First-principles data

[HSE06 on r²SCAN geometries] amorphous Ga-Zn mixed oxide with a molar Ga-to-Zn ratio of 1:2, Zn atom (bonded to 4 O; 2.90 Å from the defect) at an O vacancy (charge 0; the missing O was bonded to 2 Ga and 2 Zn; nearest metals Ga at 1.5 Å, Zn at 1.5 Å, Ga at 1.9 Å, Zn at 2.9 Å and Ga at 3.5 Å) (remark: such values missed their lab check; a learned potential made the glass): QCC C_Q for Zn-67 = 33.6 MHz
[HSE06 on r²SCAN geometries] GaP (gallium(III) phosphide) (space group F-43m), Ga vacancy at the Ga-core 30° Shockley partial, Burgers vector 1/6⟨112⟩, line along ⟨110⟩, glide plane (111), core structure: glide set, with its core atoms paired along the line, one defect per 15.4 Å of line (remark: not checked against measurements; includes the potential of a charged line, which depends on the cell): ε(+2/0) − E_VBM,bulk at the core = 0.75 eV, ε(0/-1) − E_VBM,bulk at the core = 0.81 eV
[DFT-r2SCAN] an As dangling bond (backed by two Ga and one In) with S in place of the As near the interface of Al2O3 on In0.5Ga0.5As(110), 0.6 Å into the In0.5Ga0.5As from interface 1, the upper (110) face of In0.5Ga0.5As against Al2O3 (remark: one site in one model; one charge is only metastable; the carrier is trapped on other atoms nearby; the same calculation in HSE06 missed its lab check): (+1/0) charge transition level above the VBM of In0.5Ga0.5As = -0.36 eV
[r²SCAN+rVV10] initially bare ZrN(100) after substitution of 1.2 N/nm² by O, reaction N(surface) + 1/2 O2(g) → O(surface) + 1/2 N2(g), in-plane supercell area: 0.84 nm2 (remark: not checked against measurements): mean energy change of the reaction on going from zero to this coverage = -1.87 eV
[harmonic transition-state theory on rev-vdW-DF2] the reaction Ir(EtCp)(chd)* + H* → Ir(chd)* + EtCpH* on Ir(211), EtCpH: 1-ethylcyclopentadiene, chd: 1,3-cyclohexadiene (remark: this method missed its lab check on barriers; an adsorbate's ring lies on the surface, and has nearly left its metal; close to its periodic image, so may depend on the cell's size; a lower path, on which other bonds change too, may exist; a much lower path may exist; only an estimate, as no saddle converged): log10 k_fwd (s⁻¹ per site, unit coverages) at 200 °C = -10.2, log10 k_fwd (s⁻¹ per site, unit coverages) at 300 °C = -5.9, log10 k_fwd (s⁻¹ per site, unit coverages) at 400 °C = -3.0
[harmonic transition-state theory on rev-vdW-DF2] the reaction RhCl3* → RhCl2* + Cl* on Rh(111) precovered with 23.8 B per nm², 1.01 nm² cell (remark: this method missed its lab check on clean surfaces' barriers; the surface itself rearranges; the layer rearranges into a lower form than its reference; an adsorbed state may be short-lived; it may split as it lands; the layer has a lower arrangement that the search missed; the saddle has no imaginary mode on a rigid slab; counts from the reactant's rearranged layer; the saddle is mainly another motion than the bond's breaking; may be too fast, as any rise to the separated fragments isn't counted): log10(kf/s⁻¹) at 200 °C = 12.2, log10(kf/s⁻¹) at 300 °C = 12.2, log10(kf/s⁻¹) at 400 °C = 12.2
[BEEF-vdW on rescaled rev-vdW-DF2 geometries] silicon atom adsorbed on the (110) surface of copper, Si at its most stable site, 1.8 atoms/nm² (remark: the same calculation in rev-vdW-DF2 missed its lab check on pure metals): binding energy of Si relative to bulk Si, negative if exothermic = -0.06 eV
[binary-encounter-Bethe (BEB) theory on G0W0 levels//ωB97X-D3(BJ)] gaseous Zn(iPr), name: isopropylzinc (remark: not checked against measurements): total ionization cross section at an incident electron energy of 8 eV = 0.196 Å², total ionization cross section at an incident electron energy of 10 eV = 0.636 Å², total ionization cross section at an incident electron energy of 12 eV = 1.25 Å², total ionization cross section at an incident electron energy of 15 eV = 2.61 Å², total ionization cross section at an incident electron energy of 20 eV = 5.27 Å², total ionization cross section at an incident electron energy of 30 eV = 9.00 Å²
[B3LYP-D4/C-PCM] second transition state in the aqueous cleavage of the Nb-N bond of NbO(OH)2-NHNbO(OH)2 (a cluster model of the oxidised surface of a nitride of Nb) by H2O2 (keeping its O-O bond), 3 further explicit waters, etchant at 1 mol/L, a path on which the metal first binds the new group; at this point: H transfer: imag. freq. (abs. value) = 154 cm^-1
[PBE0-D3(BJ)/SMD//B3LYP-D4] the aqueous cleavage of the Si-H bond of SiH(GeH3)2-H (a cluster model of SiGe) by F⁻ with NH4⁺, 3 further explicit waters, etchant at 1 mol/L, its parts already together, associative path (remark: this method missed its lab check): G_rel of the reactant complex (RC) at 25 °C, with the infinitely separated reactants set to zero = 24.4 kJ mol⁻¹, ΔG_TS1 relative to the sum of the isolated reactants (Si–F bond making, T = 25 °C) = 69.3 kJ mol⁻¹, relative Gibbs energy of the intermediate adduct (25 °C, separated reactants taken as zero) = 53.4 kJ mol⁻¹, free energy of the Si–H cleavage/H-transfer transition state TS2 at 25 °C relative to the reactants at infinite separation = 93.4 kJ mol⁻¹, G_rel of the product complex (25 °C, reference: infinitely separated reactants) = 5.0 kJ mol⁻¹
[transition-state theory with Eckart tunneling on ωB97M-V//ωB97X-D3(BJ)] protonolysis reaction Ti(OH)3F(g) + H2O(g) → Ti(OH)4(g) + HF(g) (remark: this method missed its lab check on rates): log₁₀ reaction probability per collision (100 °C, high-pressure limit) = -9.7, log₁₀ reaction probability per collision (200 °C, high-pressure limit) = -8.7, log₁₀ reaction probability per collision (300 °C, high-pressure limit) = -8.0, log₁₀ reaction probability per collision (400 °C, high-pressure limit) = -7.5
[binary-encounter-Bethe (BEB) theory on Hartree-Fock orbitals with an ωB97M-V threshold] gaseous MoO3, name: molybdenum trioxide (remark: not checked against measurements): k_ion (Maxwellian electrons, kBT = 2 eV) = 8.4e-17 m³/s, k_ion (Maxwellian electrons, kBT = 3 eV) = 9e-16 m³/s, k_ion (Maxwellian electrons, kBT = 5 eV) = 7.3e-15 m³/s
[r²SCAN molecular dynamics] SiO2(101) (α-cristobalite), 4.9 nm⁻² single silanols + 2.5 nm⁻² added HF, one impact of a neutral 25 eV Ar atom, 0° incidence (along the normal), aimed 0.1 Å from the top Si atom, passing an F 0.4 Å above the top at 0.65 Å and an Si 1.1 Å below the top at 0.10 Å, slab temperature 0 K, depths from the uppermost host atom, positive into the slab (remark: the total energy wasn't well conserved; one trajectory, not a mean): E_kin of the projectile at 1.2 fs = 25.01 eV, E_kin of the projectile at 7.1 fs = 24.85 eV, E_kin of the projectile at 13 fs = 23.18 eV, E_kin of the projectile at 20.4 fs = 12.82 eV, E_kin of the projectile at 30.8 fs = 6.64 eV, E_kin of the projectile at 43.4 fs = 3.27 eV
[PBEsol on r²SCAN+rVV10 geometries] Pca2_1 Hf0.5Zr0.5O2 (010) slab in vacuum (6 cation layers), polar axis c, Hf and Zr in alternate planes, 2×1 cell, bare, doped with 1 Sr for Hf and 1 O vacancy per 53 Å² cell, dopants in the outermost cation layer (remark: the same calculation in r2SCAN+rVV10 missed its lab check; includes a lasting rearrangement of the host with the dopants in the middle; includes a rearrangement of a face with the dopants in the middle): strontium segregation energy relative to the mid-slab position, negative values favorable = -1.032 eV per Sr
[rev-vdW-DF2] the reaction Al(N(CH3)2)(C2H5)2* → Al(N(CH3)2)(C2H5)* + C2H5* on Al-terminated D023-ZrAl3(110) (remark: this method puts whole depositions too far uphill): reaction energy E_rxn, non-interacting separate adsorbates = -0.19 eV
[DFT-PBEsol] TiO2 in the rutile structure with Lu on 1 of the Ti sites and F on 1 of the O sites in 16 formula units, energetically most favorable arrangement found, stress-free monoclinic cell (Cm) (remark: not checked against measurements; the rutile cell can't hold a distortion that may lower it): lowest Γ-point optical phonon frequency (48-atom cell, no LO-TO splitting) = 22 cm^-1, max. optical phonon freq. at Γ (48-atom cell, no NAC) = 809 cm^-1
[PBEsol on r²SCAN geometries] borosilicate glass with four B for every 15 Si, containing one interstitial Ni atom, charge state 0, ground-state site in each structural model, averaged over models (remark: not checked against measurements; the glass is a bond-switching model): solution energy with bulk nickel as the reference state = 3.19 eV, solution energy relative to a free Ni atom = -2.27 eV
[r²SCAN with half a core hole] amorphous In-Ga oxide (In:Ga = 2:1), O atom (neighbours Ga at 1.88 Å (which has 4 O), In at 2.09 Å (5 O), In at 2.13 Å (5 O); 2.59 Å from the defect) at an O vacancy (charge +2; the missing O was bonded to 4 In; nearest metals In at 2.1 Å, In at 2.2 Å, In at 2.4 Å, In at 2.7 Å and In at 3.2 Å), 1 eV broadening, energy scale calibrated to ZnO's measured peak (remark: such values missed their lab check; a learned potential made the glass): oxygen K-edge photoabsorption onset (defined by σ reaching 0.25 Mb) = 531.00 eV, centre of gravity of the oxygen K-edge X-ray absorption spectrum over 528–548 eV = 538.61 eV, O K-edge XAS peak position (1st of 3 peaks) = 533.7 eV, energy of the 2nd of 3 maxima in the oxygen K-edge X-ray absorption spectrum = 537.2 eV, position of the 3rd of 3 oxygen K-edge X-ray absorption peaks = 540.3 eV
[r²SCAN-D4//ωB97X-D3(BJ)] gas-phase abstraction Ru(dmbd)(CO)3 + Br → Ru(CH3C(CH2)C(CH2)CH2)(CO)3 + HBr, dmbd: 2,3-dimethylbutadiene (remark: the same calculation in ωB97M-V missed its lab check on activation energies; the saddle lies below the separated products): ΔH‡ (298 K, doublet path, vs. separated reactants) = -16.6 kJ mol⁻¹
[HSE06 ΔSCF on r²SCAN+rVV10 geometries] amorphous Ta2O5 with 4.7 OH groups/nm², C atom (in C8H19N2Ta; bonded to 2 H, N and C; C-N 1.46 Å, C-C 1.52 Å) of the adsorbed product of the step O-H* + O-Ta(NtBu)(NEt2)2* → (O)2Ta(NtBu)(NEt2)* + HNEt2 (earlier: Ta(NtBu)(NEt2)3 binds at O-H and loses NEt2 as HNEt2), at a coverage of 0.79/nm² (remark: not checked against measurements; one small patch, and a learned potential made the glass; the surface is metastable, as it has a lower form; the product may have lower forms): core-level C 1s binding-energy shift (relative to C bonded to 2 H, N and C in gaseous Ta(NtBu)(NEt2)3, a mean over 6 such atoms) = -0.81 eV
[HSE06 ΔSCF on r²SCAN+rVV10 geometries] bare monoclinic HfO2(001), surface Hf atom (bonded to 5 O, and to N of the adsorbate; 0.8 Å below the adsorbate-free surface's top heavy atom) beside intact adsorbed HNMe2, coverage 0.95 per nm² (remark: its lab check passed, but had no case like this; the surface is metastable, as it has a lower form; less sure for a transition metal in a compound): XPS chemical shift of Hf 4f7/2 from the substrate component = 0.00 eV
[DFT-HSE06] Si2N2O (space group Cmc21), C on N's site next to P on Si's site, charge -1, spin 1/2, about C1 symmetry, nucleus: P with 1 C at 1.71 Å, 1 O at 1.74 Å and 2 N at 1.74 to 1.86 Å, part of the defect and with the most spin (remark: this charge is never the stable one; the isotropic part lacks core polarization): isotropic ³¹P hyperfine coupling constant = 3169 MHz, dipolar ³¹P hyperfine coupling T (A∥ = A_iso + 2T) = 130 MHz
[DFT-r2SCAN] ordered In0.5Al0.5P (space group P-4m2), Sb at the In position (SbIn): antimony Bader net charge at a total defect charge of +2 = 0.87 e, antimony Bader net charge at a total defect charge of +1 = 0.79 e, antimony Bader net charge at a total defect charge of 0 = 0.75 e, antimony Bader net charge at a total defect charge of -1 = 0.50 e
[DFT-PBEsol] HfO2 (monoclinic, P21/c) with an Se anion-site fraction of 3.12%, fully relaxed Hf32O62Se2 supercell (remark: not checked against measurements): shortest pseudocubic lattice parameter = 5.125 angstrom, length of the middle pseudocubic axis = 5.234 angstrom, longest edge of the pseudocubic cell = 5.247 angstrom
[DFT-HSE06] GaN (gallium(III) nitride), Mg–Fe defect pair (MgGa–FeGa), charge -1, spin 5/2, about Cs symmetry, nucleus: Fe with 4 N at 1.92 to 1.98 Å, part of the defect and with the most spin (remark: transition-metal guests' couplings missed their lab check; the orbital term is left out, and may be large): isotropic ⁵⁷Fe hyperfine coupling constant A_iso = -15.3 MHz, ⁵⁷Fe dipolar hyperfine parameter A_dip (A∥ = A_iso + 2A_dip) = -0.14 MHz
[rev-vdW-DF2] adsorbate-free Au(111) surface, ordered monolayer of the phosphonic acid C2H7O3P (R-PO(OH)2 → RPO3H* + ½ H2, R = ethyl) (remark: this kind of calculation missed its lab check; without the herringbone reconstruction): packing density with the lowest energy per molecule among 3.43, 3.92 and 4.58 = 4.58 molecules/nm²
[PBEsol on r²SCAN geometries] VN (vanadium mononitride) (space group P-6m2), vacancy-mediated Ir diffusion, substituting for V, as a complex with a vacant V site (remark: not checked against measurements): binding energy of the solute–vacancy pair (positive values mean binding) = 0.79 eV
[DFT-r2SCAN] F-substituted In2O3 (Ia-3, 1.04% of O atoms replaced, dopant density 4.8×10²⁰ cm⁻³), without spin-orbit coupling, periodic arrangement of neutral dopant atoms, undoped bulk r2SCAN cell dimensions (remark: not checked against measurements): ΔEV on doping (host-core aligned) = -0.013 eV, unfolded weight at the valence band edge Ev = 98 %, F share of the VB edge = 0.0 %, host-core-aligned shift of the conduction band minimum (CBM) with doping = -0.041 eV, unfolded spectral weight of the conduction band minimum = 100 %, F contribution to the conduction band minimum = 0.2 %
[r²SCAN + T-matrix and Boltzmann transport] beta-gallia, Ce at the Ga position (CeGa), defect of charge +1 on the octahedral gallium site, ignoring scattering by free electrons and holes, mean over crystal directions (remark: this method missed its lab check on dopants that give free carriers; the defect's scattering is probably a little low): n_defect for a 10% reduction in κL at room temperature = 1.7e+19 cm⁻³, n_defect for a 50% reduction in κL at room temperature = 3.4e+20 cm⁻³
[CCSD(T) with measured sublimation enthalpies] reaction 6 AlH3(N(CH3)3)(g) + WCl6(g) → W(s) + 6 AlCl(g) + 6 N(CH3)3(g) + 9 H2(g): heat of reaction at 298 K (ΔH) = 3.16 eV
[r²SCAN+rVV10 on rev-vdW-DF2 geometries] clean RuAl(110) surface, ordered monolayer of the amine C4H11N (R-NH2 → RNH2*, R = butyl), areal density 5.32 nm⁻², 2-molecule supercell (remark: this kind of calculation missed its lab check; r2SCAN+rVV10's magnetism here may be an artefact; such changes were mostly too negative; its size may be too small, as electrons may leak into the layer): work function shift ΔΦ on coating = -3.22 eV
[DFT-r2SCAN] amorphous Ga-Zn mixed oxide with a molar Ga-to-Zn ratio of 2:1, O atom (bonded to 3 Ga; 3.78 Å from the defect) at interstitial H (charge +1; as a hydroxyl; nearest metals Ga at 2.4 Å, Zn at 2.5 Å, Ga at 2.6 Å, Ga at 3.0 Å and Ga at 3.1 Å) (remark: such values missed their lab check; a learned potential made the glass): electric quadrupole coupling constant C_Q of the O-17 nucleus = 5.55 MHz, quadrupole asymmetry parameter η = 0.23